DFT results

Crystal, Symmetry, Case, Method, Remark, Result, lab value
CaSnO2S, P4mm, -, MACE-MPA-0 (machine-learned potential), -, elastic stiffness c44 24.95 GPa; Poisson's ratio (Hill) 0.285; longitudinal sound speed in the polycrystalline material 5.511 km s⁻¹; transverse elastic wave velocity in the polycrystal 3.023 km s⁻¹; θ_D from the mean sound velocity 387.1 K, -
L12 ScRh3, -, on the lattice of TaRh3, rVV10, -, calculated bandgap 0.00 eV, -
BaIrNiCu, R3m, +1.6% biaxial strain in the (0001) plane, LDA, -, "near-Fermi-level density of states (DOS, window half-width ≈ 0.2 eV) 0.818 states/eV per atom; Fermi-surface average of v_F 2.121 10⁵ m/s; total energy per atom referenced to zero strain 10.10 meV atom⁻¹; avg. in-plane stress (+ = tension) 5.035 GPa", -
Zr2SSeTe2, P3m1, -, r2SCAN+rVV10, -, atomic volume 27.7 A^3/atom, -
ReRh2, Immm, -, HISS, -, transverse elastic wave velocity in the polycrystal 3.614 km s⁻¹; θ_D from the mean sound velocity 501.8 K, -
CuAg2In, I4/mmm, -, PET-MAD-S 1.6 (machine-learned potential), -, E_f 0.04 eV per atom, -
ZrNiSi, C2/m, -, r²SCAN, -, crystallographic density D_x 6.598 g/cm^3; mean nearest-neighbour (NN) spacing 2.438 Å; lattice parameter along the a axis 9.607 Å; b 3.781 Å; cell parameter along the c axis 6.429 Å; cell angle beta (conventional cell) 129.9 deg, -
Ca3Mg3N4, C2, -, r2SCAN+D4, doubtful, average high-frequency dielectric constant 6.056; long-wavelength index of refraction (isotropic average) 2.461, -
B33 ZrNi, Cmcm, -, PET-OMAD-S (machine-learned potential), -, K_0 132 GPa, -
NaCu2VSe4, P-42m, -, PBEsol, doubtful, harmonic average of the effective mass of holes over crystal directions 0.655 m₀, -
CaAl2Si2-type BaMg2As2, -, -, HSE06, -, calculated bandgap 1.69 eV, -
CoNiZnGe, I-4m2, -, HSE06, -, E_f -0.04 eV per atom, -
InSe, C2/m, "-4.5% uniaxial strain along [001], other dimensions held", r2SCAN+rVV10, -, calculated bandgap 1.39 eV, unstrained InSe (phase not stated): band gap 1.26 eV (direct)
RuAgZnSn, F-43m, on the lattice of RuRhZnSn, WC, -, "near-Fermi-level density of states (DOS, window half-width ≈ 0.2 eV) 0.523 states/eV per atom; Fermi-surface average of v_F 6.134 10⁵ m/s", -
half-Heusler CuMgBi, F-43m, at 3 GPa, HISS, -, calculated bandgap 0.00 eV, -
In3GaAlAs5, Imm2, -, r²SCAN, without LO-TO splitting, highest-frequency Γ mode without LO–TO splitting 357 1/cm, -